Formula  Symmetry  System  Theory  Remark  Energy ΔE above the bulk crystalline phase (T = 0 K) [eV/atom]  Excess energy per unit nominal surface area at 0 K [J/m^2]
Al3Hf  I4/mmm, No. 139  free-standing (112) nanofilm (thickness 3.05 nm), TiAl3-type structure, 13-atomic-layer film  RPBE on rescaled r2SCAN geometries  not checked against measurements  0.100  1.40
AuAl2  Fm-3m  free-standing 0.96 nm diameter [100] nanowire, 24 atoms per repeat, as Al16Au8  r²SCAN  not checked against measurements  0.705  1.50
HfSi2  Cmcm, No. 63  free-standing (001) nanofilm (thickness 0.73 nm), 4-atomic-layer-thick film  PBEsol on rescaled r2SCAN geometries  not checked against measurements  0.479  1.75
RuSi  Pm-3m  free-standing 0.87 nm diameter [111] nanowire, 24 atoms per repeat, as Ru12Si12  RPBE on rescaled r2SCAN geometries  not checked against measurements  0.676  1.85